Calculated properties

According to r2SCAN, Al3Ge2RhY3 (space group #189) has a formation energy of -0.97 eV/atom.

At the CAM-B3LYP level, RbSrBiBr6 (space group P312) (remark: without LO-TO splitting) shows a highest zone-center phonon of 154 cm-1.